Calculated properties

| crystal | space group | theory | remark | hole mass (harmonic mean over directions) [m_e] |
|---|---|---|---|---|
| triclinic C34H44 | P-1 | BEEF-vdW | doubtful | 8.056 |